{"formula": "Ti₄NO", "sg": "P2/m, No. 10", "xc": "MACE-MPA-0 (machine-learned potential)", "Voigt–Reuss–Hill shear modulus [GPa]": 88.73, "E_Hill [GPa]": 230.8, "Poisson's ratio ν_H in the Hill approximation": 0.300, "longitudinal wave speed c_L in a polycrystal [km s⁻¹]": 7.887, "transverse sound velocity v_t of the polycrystalline aggregate [km s⁻¹]": 4.214, "Debye temperature Θ_D from the average sound velocity [K]": 607.6}
{"formula": "In₃Ga₂As₅", "sg": "Imm2, No. 44", "xc": "PET-MAD-S 1.6 (machine-learned potential)", "Voigt–Reuss–Hill shear modulus [GPa]": 30.81, "E_Hill [GPa]": 78.40, "Poisson's ratio ν_H in the Hill approximation": 0.272, "calculated Vickers hardness (empirical relation) [GPa]": 4.652, "longitudinal wave speed c_L in a polycrystal [km s⁻¹]": 4.246, "transverse sound velocity v_t of the polycrystalline aggregate [km s⁻¹]": 2.375}
{"formula": "ScAl₄N₅", "sg": "I4̄m2, No. 119", "xc": "MACE-MPA-0 (machine-learned potential)", "Voigt–Reuss–Hill shear modulus [GPa]": 74.32, "E_Hill [GPa]": 195.9, "C11 [GPa]": 353.3, "C12 [GPa]": 61.82, "C13 [GPa]": 145.2, "C33 [GPa]": 215.8}
{"formula": "MgZnGeSe₄", "sg": "I4̄, No. 82", "xc": "PBEsol", "Voigt–Reuss–Hill shear modulus [GPa]": 15.19, "E_Hill [GPa]": 39.49, "C11 [GPa]": 49.41, "C12 [GPa]": 18.02, "C13 [GPa]": 29.92}
{"formula": "Sc₂SnGeO₇", "sg": "Cm, No. 8", "xc": "PBEsol", "Voigt–Reuss–Hill shear modulus [GPa]": 45.22, "E_Hill [GPa]": 120.2, "maximum zone-centre vibrational frequency of the computational cell [1/cm]": 932.5, "Poisson's ratio ν_H in the Hill approximation": 0.329, "longitudinal wave speed c_L in a polycrystal [km s⁻¹]": 6.304, "transverse sound velocity v_t of the polycrystalline aggregate [km s⁻¹]": 3.181}
{"formula": "In2AlGaAs2Sb2", "sg": "Pm", "xc": "PBEsol", "Voigt–Reuss–Hill shear modulus [GPa]": 27.59, "E_Hill [GPa]": 70.63, "Poisson's ratio ν_H in the Hill approximation": 0.280, "calculated Vickers hardness (empirical relation) [GPa]": 4.166, "longitudinal wave speed c_L in a polycrystal [km s⁻¹]": 4.139, "transverse sound velocity v_t of the polycrystalline aggregate [km s⁻¹]": 2.288}
{"formula": "RuRhGa2", "sg": "P4/mmm", "xc": "PET-OMAD-S (machine-learned potential)", "Voigt–Reuss–Hill shear modulus [GPa]": 92.32, "E_Hill [GPa]": 240.2, "C11 [GPa]": 326.6, "C12 [GPa]": 130.6, "C13 [GPa]": 147.6, "C33 [GPa]": 304.7}
{"formula": "Rb₃LaBr₆", "sg": "R3̄, No. 148", "xc": "PBEsol", "Voigt–Reuss–Hill shear modulus [GPa]": 3.91, "E_Hill [GPa]": 10.53, "C11 [GPa]": 19.70, "C12 [GPa]": 11.67, "C13 [GPa]": 8.22, "C33 [GPa]": 12.37}